Computed values

InGaAlAs3 (space group P3m1) was studied in DFT-LDA, where its E_f equals -0.31 eV/atom.
ordered Mg0.25Zn0.75O (space group Pm) was studied in r2SCAN meta-GGA, where its E_f equals -1.98 eV/atom.
Within r2SCAN meta-GGA, Ba2Pd4Bi3As (space group I4mm) is found to have an E_f of -0.62 eV/atom.
Within PET-OMat-S (machine-learned potential), ordered In0.5Ga0.5P0.5As0.5 (space group P3m1) is found to have an E_f of -0.28 eV/atom.
Ca2SnP2Cl2 (space group Pm) was studied in PBEsol+D3(BJ) (remark: doubtful: it includes the strain energy of another functional's geometry), where its E_f equals -1.25 eV/atom.
A nanosheet of BN (space group P-6m2) (1L) was studied in DFT-LDA, where its E_f equals -1.48 eV/atom.
AgHf2N3 (space group R-3m) was studied in DFT (PBEsol), where its E_f equals -1.32 eV/atom.
rock-salt HfN (space group Fm-3m) was studied in AM05 (remark: doubtful: it includes the strain energy of another functional's geometry), where its E_f equals -2.03 eV/atom. When it is measured, the formation enthalpy is -369 kJ/mol (cubic, 298 K).